zinc-blende gallium phosphide, sulfur-for-phosphorus substitution complexed with an interstitial hydrogen atom, in its lowest form at each charge by r2SCAN meta-GGA (remark: the pair may not be bound; not checked against measurements) => relaxation volume for q = +2, E<sub>F</sub> at the VBM 15.1 Å³, defect relaxation volume in charge state +2 at E<sub>F</sub> = E<sub>CBM</sub> 8.9 Å³, minimum dE_f/dε over defect orientations for biaxial tensile strain in the (001) plane, q = +2, E<sub>F</sub> at the VBM -95 meV/%, largest (most positive) strain derivative of the formation energy among defect orientations, (001) biaxial tension, charge state +2, Fermi level at the valence band maximum -95 meV/%, dE_f/dε for uniaxial stress ∥ [110] (ε > 0 in tension, q = +2, E<sub>F</sub> = E<sub>VBM</sub>, min. over orientations) -64 meV/%, maximum strain derivative of the defect formation energy over orientations, uniaxial tension along [110], charge state +2, Fermi level at the VBM -29 meV/%